Computed values

When kononovite (FMgNaO$_{4}$S) is calculated with r2SCAN, the lattice constant a is 6.603 Å, the lattice constant b is 8.543 Å and the c-axis length is 7.027 Å.

When orthorhombic GeHfO$_{8}$Sn$_{2}$ (Immm) is calculated with r2SCAN, the E$_{form}$ is -2.33 eV atom⁻¹.

We ran r2SCAN on a neutral interstitial H atom ($\mathrm{H_{i}}$) in trigonal BaMnO$_{6}$Pt (P312) (27-atom cell) and found that its maximum host-atom displacement Δr$_{max}$ is 0.363 Å.

We ran HSE06 on Re substituting for Sn in CuAl2-type FeSn₂ (sublattice concentration 1/16) (remark: not the ground state) and found that its near-Fermi-level density of states (DOS, window half-width ≈ 0.4 eV) is 0.346 states/eV per atom, its spin polarisation of the electronic states near the Fermi level is -10.02 %, its total magnetic moment per cell is 18.78 μB and its largest atomic spin magnetic moment is 2.679 μB.

When rhombohedral BHf$_{2}$Te (R$\bar{3}$m) is calculated with r2SCAN+SOC, the near-Fermi-level density of states (DOS, window half-width ≈ 0.4 eV) is 0.373 states/eV per atom.

We ran HISS+SOC on the (100) face of monoclinic Br$_{4}$Cs$_{2}$Pb (C2/m) (6.2 Å film) and found that its calculated E$_{g}$^dir is 3.935 eV.

We ran HSE06 on hexagonal AlB$_{2}$ (P6/mmm) and found that its near-Fermi-level density of states (DOS, window half-width ≈ 0.4 eV) is 0.113 states/eV per atom.

When MoPt2Cu (Cmmm) is calculated with AM05, the near-Fermi-level density of states (DOS, window half-width ≈ 0.4 eV) is 0.583 states/eV per atom.

We ran HSE06 on a (110) slab of AuMgSr$_{2}$ (about 8 Å thick (on the ordered crystal's own axes)) (remark: doubtful) and found that its near-Fermi-level density of states (DOS, window half-width ≈ 0.2 eV) is 0.757 states/eV per atom.

We ran HSE06 on the (110) face of tetragonal Ir$_{3}$Ru (P4/mmm) (3.8 Å film) (remark: doubtful: it includes the strain energy of another functional's geometry) and found that its specific surface energy is 3.42 J/m².

When a Be-on-Ga substitution ($\mathrm{Be_{Ga}}$) (next to 1 As, 2 P and 1 Sb) in orthorhombic AsGa$_{3}$PSb (Pmn2$_{1}$) (1 in 12) is calculated with MS-PBEl (remark: doubtful: it includes the strain energy of another functional's geometry), the substitution energy is 0.32 eV.

When the (001) face of cubic F$_{6}$NbPb (Fm$\bar{3}$m) (8.8 Å film) is calculated with r2SCAN+SOC, the work function Φ is 3.40 eV.

When the (010) face of orthorhombic FePRe (Pnma) (5.6 Å film) is calculated with TM (remark: doubtful: it includes the strain energy of another functional's geometry), the specific surface energy is 3.33 J/m².

We ran r2SCAN on Ti substituting for Nb in NbPt6In (P4/mmm) (1 in 4) and found that its substitution energy is -1.01 eV.

We ran WC on a freestanding sheet of Br$_{2}$La and found that its work function Φ is 4.03 eV.

When a (001) slab of Ag$_{3}$Au$_{4}$La$_{2}$ (about 7 Å thick (on the ordered crystal's own axes)) is calculated with r2SCAN (remark: doubtful), the work function Φ is 3.69 eV.